compound  method  remark  result
gas-phase ligand exchange Al(N(CH3)2)3 + Al(CH3)3 → Al(N(CH3)2)2(CH3) + Al(N(CH3)2)(CH3)2  collision theory for hard spheres 5 Å across  not checked against measurements; no saddle was found, and the real rate may be far lower; the pair may be trapped as a complex  upper limit to log₁₀ k at 100 °C (high-pressure limit, k in cm³ molecule⁻¹ s⁻¹) -9.5; upper limit to log₁₀ k at 200 °C (high-pressure limit, k in cm³ molecule⁻¹ s⁻¹) -9.5; upper limit to log₁₀ k at 300 °C (high-pressure limit, k in cm³ molecule⁻¹ s⁻¹) -9.4; upper limit to log₁₀ k at 400 °C (high-pressure limit, k in cm³ molecule⁻¹ s⁻¹) -9.4
gas-phase ligand exchange Ni(CH2CHCH2)Cp + Al(CH3)2Cl → NiCpCl + Al(CH2CHCH2)(CH3)2  collision-limit rate theory on r²SCAN-D4//ωB97X-D3(BJ)  not checked against measurements; no saddle was found, and the real rate may be far lower; one step's saddle wasn't found in DFT; needs a change of spin, so may be far slower  log₁₀ k_∞ at 100 °C (upper limit, triplet PES, k_∞ in cm³ molec⁻¹ s⁻¹) -25.2; log₁₀ k_∞ at 200 °C (upper limit, triplet PES, k_∞ in cm³ molec⁻¹ s⁻¹) -21.7; log₁₀ k_∞ at 300 °C (upper limit, triplet PES, k_∞ in cm³ molec⁻¹ s⁻¹) -19.3; log₁₀ k_∞ at 400 °C (upper limit, triplet PES, k_∞ in cm³ molec⁻¹ s⁻¹) -17.7
gas-phase ligand exchange InCp + AlH3 → InH + AlH2Cp  collision-limit rate theory on ωB97M-V//ωB97X-D3(BJ)  not checked against measurements; no saddle was found, and the real rate may be far lower; one step's saddle wasn't found in DFT  upper limit to log₁₀ k at 100 °C (high-pressure limit, k in cm³ molecule⁻¹ s⁻¹) -19.4; upper limit to log₁₀ k at 200 °C (high-pressure limit, k in cm³ molecule⁻¹ s⁻¹) -17.2; upper limit to log₁₀ k at 300 °C (high-pressure limit, k in cm³ molecule⁻¹ s⁻¹) -15.7; upper limit to log₁₀ k at 400 °C (high-pressure limit, k in cm³ molecule⁻¹ s⁻¹) -14.6
ligand-exchange reaction NbF₅ + Al(N(CH₃)₂)3 → Nb(N(CH₃)₂)F₄ + Al(N(CH₃)₂)2F in the gas phase  collision theory for hard spheres 5 Å across  not checked against measurements; no saddle was found, and the real rate may be far lower; the pair may be trapped as a complex  upper limit to log₁₀ k at 100 °C (high-pressure limit, k in cm³ molecule⁻¹ s⁻¹) -9.6; upper limit to log₁₀ k at 200 °C (high-pressure limit, k in cm³ molecule⁻¹ s⁻¹) -9.6; upper limit to log₁₀ k at 300 °C (high-pressure limit, k in cm³ molecule⁻¹ s⁻¹) -9.5; upper limit to log₁₀ k at 400 °C (high-pressure limit, k in cm³ molecule⁻¹ s⁻¹) -9.5